First-principles data

Formula	Symmetry	Theory	Remark	Energy of mixing from Sn3Te2S2 and Sn3Se2S2 in the C2/m structure [meV/atom]
S4SeSn6Te3	P1	r²SCAN	doubtful: it includes the strain energy of another functional's geometry	3.645